DFT results

V_N near the Si₃N₄/GaN interface on the polar faces of GaN, interface 2 between GaN (N face, (0001̄)) and amorphous Si₃N₄, 2.2 Å into the Si₃N₄, 3 Si nearest neighbours by HISS (remark: one site in one model; a nearby site is lower; a lower state of another sort isn't counted; its rebonding leaves an atom further out short of a bond; not converged with the cell's size; the same calculation in HSE06 missed its lab check) -> (+3/+1) charge transition level above the VBM of GaN 1.83 eV
V_Ga + 2 H near the Al₂SiO₅/GaN(0001) interface, d = 3.5 Å into GaN, interface 1: Ga-polar GaN(0001)/Al₂SiO₅ by TASK (remark: one site in one model; a metastable level in HSE06; includes a wider rearrangement of the stack; an unsure charge correction; a broken-symmetry spin state; the same calculation in HSE06 missed its lab check) -> (+2/+1) charge transition level above the VBM of GaN 0.63 eV
interstitial H near the interface of SiO2 on GaN(1-100), 1.9 Å into the amorphous SiO2 from interface 2, bonded to 1 O at charge +1, bonded to 1 Si at charge -1 by HSE06 (remark: one site in one model; its depth differs with its charge; this method missed its lab check) -> (+1/-1) charge transition level above the VBM of GaN 3.12 eV, trap depth below the GaN conduction band edge, +1/-1 transition 0.10 eV, thermodynamic charge-state transition energy (+1/-1) measured from the valence band top of amorphous SiO₂ 4.32 eV, CTL (+1/-1) depth below the a-SiO₂ CBM 3.15 eV
N on O's site near the interface of Al2O3 on GaN(0001), 1.1 Å into the amorphous Al2O3 from interface 1, the Ga face, (0001), of GaN against Al2O3, at a site bonded to 2 Al + 1 Ga by TASK (remark: one site in one model; one charge is only metastable; includes a wider rearrangement of the stack; not converged with the cell's size; the same calculation in HSE06 missed its lab check) -> (+5/+4) charge transition level above the VBM of GaN -1.54 eV